{"formula": "BaIrGa2", "sg": "P63/mmc", "case": "neutral H interstitial, 32-atom cell, from the pure elements", "xc": "GGA-PBEsol", "formation energy [eV]": -0.6}
{"formula": "Ru3TaB", "sg": "#221", "case": "V_B^0 defect, 35-atom cell, chemical potentials of the pure elements", "xc": "PET-OMAD-S (machine-learned potential)", "formation energy [eV]": 0.0}
{"formula": "AlGa4CuO8", "sg": "#216", "case": "V_Ga^0 defect, 28-atom cell, chemical potentials of the pure elements", "xc": "GGA-PBEsol", "remark": "doubtful: a missing or small moment may come from starting with too little spin, or none", "formation energy [eV]": 4.2}
{"formula": "Bi4Sb2SeTe8", "sg": "#156", "case": "Se_Te^0 defect (site 6 of 8), 45-atom cell, chemical potentials of the pure elements", "xc": "SevenNet-l3i5+D3(BJ) (machine-learned potential)", "formation energy [eV]": -0.2}
{"formula": "SrCa2CuF8", "sg": "P-1", "case": "neutral H interstitial, 36-atom cell, from the pure elements", "xc": "r²SCAN", "formation energy [eV]": 0.2}
{"formula": "In4Ga2PAs5", "sg": "C2", "case": "neutral Ga vacancy, 36-atom cell, from the pure elements", "xc": "r²SCAN", "remark": "doubtful", "formation energy [eV]": 3.7}
{"formula": "ZnTi2Sb3", "sg": "#115", "case": "Zn_Sb^0 defect (5-fold site), 24-atom cell, chemical potentials of the pure elements", "xc": "MACE-MPA-0 (machine-learned potential)", "formation energy [eV]": 1.5}
{"formula": "Pt3HfS3Se5", "sg": "#8", "case": "V_Pt^0 defect (site 2 of 3), 24-atom cell, chemical potentials of the pure elements", "xc": "rev-vdW-DF2", "remark": "doubtful: it includes the strain energy of another functional's geometry", "formation energy [eV]": 3.3}
{"formula": "GaCrInF6", "sg": "#5", "case": "In_i^0 defect, 27-atom cell, chemical potentials of the pure elements", "xc": "r2SCAN+rVV10", "remark": "doubtful: it includes the strain energy of another functional's geometry", "formation energy [eV]": 0.6}
{"formula": "Rh", "case": "He_i^0 defect, 27-atom cell, chemical potentials of the pure elements", "xc": "GGA-PBEsol", "formation energy [eV]": 5.2}
{"formula": "GaAuPt6", "sg": "#123", "case": "V_Ga^0 defect, 32-atom cell, chemical potentials of the pure elements", "xc": "HSE", "remark": "doubtful: it includes the strain energy of another functional's geometry", "formation energy [eV]": 2.9}
{"formula": "VY6O12", "sg": "#148", "case": "Li_i^0 defect, 38-atom cell, chemical potentials of the pure elements", "xc": "r²SCAN", "formation energy [eV]": -3.4}
{"formula": "Ga4V2Sc", "sg": "#139", "case": "Sc_V^0 defect, 28-atom cell, chemical potentials of the pure elements", "xc": "GGA-PBEsol", "formation energy [eV]": 0.2}
{"formula": "Mo2Ta2CN3", "sg": "#156", "case": "Ta_Mo^0 defect (next to 3 C and 3 N), 32-atom cell, chemical potentials of the pure elements", "xc": "r²SCAN", "remark": "doubtful: the cells may differ in a second way, such as a distortion that only some of them made, so their differences needn't come from the stated change", "formation energy [eV]": -0.9}
{"formula": "Li2UMo2O10", "sg": "P-1", "case": "neutral O vacancy (site 4 of 5), 30-atom cell, from the pure elements", "xc": "GGA-PBEsol", "remark": "doubtful: the cell isn't fully relaxed", "formation energy [eV]": 4.9}
{"formula": "TiVAl2", "sg": "P4/mmm", "case": "neutral V vacancy, 36-atom cell, from the pure elements", "xc": "rev-vdW-DF2", "remark": "doubtful: it includes the strain energy of another functional's geometry", "formation energy [eV]": 1.5}